Relaxed structures from a DFT study of COOH adsorbed on Ir(100)

They can include metastable forms and reference structures, such as a clean host or a free molecule. Learned potentials proposed many of the starting structures, and made any amorphous part.

A slab (CHIr80O2), relaxed in rev-vdW-DF2 with the first 48 atoms held:
84
Lattice="10.9144 0 0 0 10.9144 0 0 0 25" pbc="T T F"
Ir 0 0 6
Ir 2.729 0 6
Ir 5.457 0 6
Ir 8.186 0 6
Ir 0 2.729 6
Ir 2.729 2.729 6
Ir 5.457 2.729 6
Ir 8.186 2.729 6
Ir 0 5.457 6
Ir 2.729 5.457 6
Ir 5.457 5.457 6
Ir 8.186 5.457 6
Ir 0 8.186 6
Ir 2.729 8.186 6
Ir 5.457 8.186 6
Ir 8.186 8.186 6
Ir 1.364 1.364 7.929
Ir 4.093 1.364 7.929
Ir 6.822 1.364 7.929
Ir 9.55 1.364 7.929
Ir 1.364 4.093 7.929
Ir 4.093 4.093 7.929
Ir 6.822 4.093 7.929
Ir 9.55 4.093 7.929
Ir 1.364 6.822 7.929
Ir 4.093 6.822 7.929
Ir 6.822 6.822 7.929
Ir 9.55 6.822 7.929
Ir 1.364 9.55 7.929
Ir 4.093 9.55 7.929
Ir 6.822 9.55 7.929
Ir 9.55 9.55 7.929
Ir 0 0 9.859
Ir 2.729 0 9.859
Ir 5.457 0 9.859
Ir 8.186 0 9.859
Ir 0 2.729 9.859
Ir 2.729 2.729 9.859
Ir 5.457 2.729 9.859
Ir 8.186 2.729 9.859
Ir 0 5.457 9.859
Ir 2.729 5.457 9.859
Ir 5.457 5.457 9.859
Ir 8.186 5.457 9.859
Ir 0 8.186 9.859
Ir 2.729 8.186 9.859
Ir 5.457 8.186 9.859
Ir 8.186 8.186 9.859
Ir 1.365 1.366 11.819
Ir 4.092 1.363 11.816
Ir 6.823 1.363 11.816
Ir 9.549 1.366 11.819
Ir 1.365 4.092 11.834
Ir 4.092 4.092 11.815
Ir 6.823 4.092 11.815
Ir 9.55 4.092 11.834
Ir 1.351 6.806 11.838
Ir 4.091 6.828 11.81
Ir 6.824 6.828 11.81
Ir 9.564 6.806 11.838
Ir 1.364 9.55 11.816
Ir 4.094 9.553 11.818
Ir 6.821 9.553 11.818
Ir 9.55 9.55 11.816
Ir 0 0.002 13.639
Ir 5.457 0.002 13.639
Ir 2.743 2.728 13.639
Ir 5.457 2.728 13.636
Ir 8.171 2.728 13.639
Ir 2.754 5.464 13.634
Ir 5.457 5.459 13.633
Ir 8.16 5.464 13.634
Ir 0 8.213 13.644
Ir 2.73 8.189 13.639
Ir 5.457 8.185 13.636
Ir 8.185 8.189 13.639
Ir 2.729 10.913 13.64
Ir 8.185 10.913 13.64
Ir 0 2.707 13.727
Ir 0 5.512 13.726
C 0.006 3.479 15.564
O 0.004 4.738 15.709
H 0.012 1.823 16.444
O 0.009 2.772 16.69

A slab (CHIr80O2), relaxed in rev-vdW-DF2 with the first 48 atoms held:
84
Lattice="10.9144 0 0 0 10.9144 0 0 0 25" pbc="T T F"
Ir 0 0 6
Ir 2.729 0 6
Ir 5.457 0 6
Ir 8.186 0 6
Ir 0 2.729 6
Ir 2.729 2.729 6
Ir 5.457 2.729 6
Ir 8.186 2.729 6
Ir 0 5.457 6
Ir 2.729 5.457 6
Ir 5.457 5.457 6
Ir 8.186 5.457 6
Ir 0 8.186 6
Ir 2.729 8.186 6
Ir 5.457 8.186 6
Ir 8.186 8.186 6
Ir 1.364 1.364 7.929
Ir 4.093 1.364 7.929
Ir 6.822 1.364 7.929
Ir 9.55 1.364 7.929
Ir 1.364 4.093 7.929
Ir 4.093 4.093 7.929
Ir 6.822 4.093 7.929
Ir 9.55 4.093 7.929
Ir 1.364 6.822 7.929
Ir 4.093 6.822 7.929
Ir 6.822 6.822 7.929
Ir 9.55 6.822 7.929
Ir 1.364 9.55 7.929
Ir 4.093 9.55 7.929
Ir 6.822 9.55 7.929
Ir 9.55 9.55 7.929
Ir 0 0 9.859
Ir 2.729 0 9.859
Ir 5.457 0 9.859
Ir 8.186 0 9.859
Ir 0 2.729 9.859
Ir 2.729 2.729 9.859
Ir 5.457 2.729 9.859
Ir 8.186 2.729 9.859
Ir 0 5.457 9.859
Ir 2.729 5.457 9.859
Ir 5.457 5.457 9.859
Ir 8.186 5.457 9.859
Ir 0 8.186 9.859
Ir 2.729 8.186 9.859
Ir 5.457 8.186 9.859
Ir 8.186 8.186 9.859
Ir 1.373 1.355 11.811
Ir 4.093 1.366 11.822
Ir 6.813 1.355 11.811
Ir 9.55 1.367 11.822
Ir 1.366 4.085 11.816
Ir 4.093 4.087 11.817
Ir 6.82 4.085 11.816
Ir 9.55 4.107 11.811
Ir 1.35 6.807 11.837
Ir 4.093 6.823 11.813
Ir 6.836 6.807 11.837
Ir 9.55 6.832 11.823
Ir 1.366 9.548 11.814
Ir 4.093 9.549 11.818
Ir 6.82 9.548 11.814
Ir 9.55 9.556 11.816
Ir 0.003 0 13.64
Ir 2.727 -0.001 13.638
Ir 5.459 -0.001 13.638
Ir 8.183 0 13.64
Ir 2.727 2.722 13.642
Ir 5.459 2.722 13.642
Ir 2.747 5.455 13.637
Ir 5.439 5.455 13.637
Ir 0.003 8.204 13.639
Ir 2.73 8.188 13.64
Ir 5.456 8.188 13.64
Ir 8.183 8.204 13.639
Ir 8.201 2.743 13.692
Ir 10.9 2.743 13.691
Ir 0.063 5.478 13.692
Ir 8.123 5.478 13.692
C 9.55 3.502 15.144
O 9.55 4.88 15.203
H 9.55 2.035 16.342
O 9.55 3.013 16.401
